Task: estimate the r2SCAN+rVV10 with HSE06 band edges result for C2/c lanthanum niobate (22-1) contacted by P6<sub>3</sub>/mmc nickel antimonide (0001) (remark: this method failed a lab check: a barrier's change between two metals on one substrate).
Answer: Schottky barrier height for electrons 1.14 eV and Schottky barrier height for holes 4.12 eV

Q: What does r2SCAN+rVV10 with HSE06 band edges give for a F-43m aluminum arsenide (100)/F-43m gallium antimonide (110) stack?
A: The valence band offset E<sub>v</sub>(AlAs) − E<sub>v</sub>(GaSb) is -0.90 eV and the conduction band offset E<sub>c</sub>(AlAs) − E<sub>c</sub>(GaSb) is 0.47 eV.

Q: What does r2SCAN with HSE06 band edges give for TiN on ZnS(110) (remark: this method failed a lab check: a barrier's change between two contacts on one III–V crystal; this method failed a lab check: a barrier's change between two nitrides or other such compounds on Si or Ge)?
A: The Schottky barrier height for electrons is 1.24 eV and the Schottky barrier height for holes is 2.11 eV.

Task: estimate the DFT (r2SCAN) result for a crystalline Ta<sub>3</sub>ZrN<sub>4</sub>/amorphous zirconia gate stack, interfacial oxygen 7 nm⁻² (remark: a learned potential made the glass; this method failed its lab check).
Answer: effective work function 4.380 eV

Q: What does r2SCAN+rVV10 with HSE06 band edges give for 4H silicon carbide (0001)A contacted by P6/mmm tantalum diboride (0001) (remark: this method failed a lab check: a barrier's change between two metals on one substrate)?
A: The Schottky barrier height for electrons is 1.62 eV and the Schottky barrier height for holes is 1.52 eV.

Q: What does r2SCAN+rVV10 give for nickel(111) bonded to sodium chloride (001) (remark: this method failed a lab check: a work of adhesion's change between two substrates)?
A: The work of separation is 0.47 J/m², the metal–substrate work of adhesion W<sub>a</sub> (not exceeding 2σ_metal) is 0.47 J/m² and the angle of contact is 144 degrees.

Task: estimate the r2SCAN+rVV10 with HSE06 band edges result for Pm-3m Ca<sub>3</sub>BiN(110) contacted by P4/mbm Nb<sub>3</sub>Si<sub>2</sub>(110) (remark: this method failed a lab check: a barrier's change between two metals on one substrate).
Answer: Schottky barrier height for electrons 0.58 eV

Task: estimate the r2SCAN+rVV10 result for a Fm-3m rubidium oxide (110)/F-43m gallium phosphide (110) stack.
Answer: work of separation 0.93 J/m², minimum interfacial distance 1.79 angstrom and interface dipole -1.95 eV

Task: estimate the r2SCAN+rVV10 result for F-43m BP(110) on Cc Cu2SiSe3(010).
Answer: work of separation 1.18 J/m², minimum interfacial distance 2.03 angstrom and interface dipole 0.53 eV

Task: estimate the r2SCAN+rVV10 result for the antimony telluride/MoSi<sub>2</sub>N<sub>4</sub> vdW heterojunction.
Answer: interlayer adhesion energy 16.26 meV/Å², interlayer spacing 3.527 angstrom and interface dipole 0.17 eV

Q: What does r2SCAN with HSE06 band edges give for the LaOs<sub>2</sub>–4H-SiC(0001) interface (remark: this method failed its lab check)?
A: The Schottky barrier height for electrons is 0.81 eV and the Schottky barrier height for holes is 2.32 eV.

Q: What does hybrid DFT (HSE06) give for an I-42d magnesium silicon arsenide (110)/I-42d silver gallium sulfide (110) stack (remark: not checked against measurements)?
A: The valence band offset E<sub>v</sub>(MgSiAs<sub>2</sub>) − E<sub>v</sub>(AgGaS<sub>2</sub>) is 0.82 eV and the conduction band offset E<sub>c</sub>(MgSiAs<sub>2</sub>) − E<sub>c</sub>(AgGaS<sub>2</sub>) is 0.29 eV.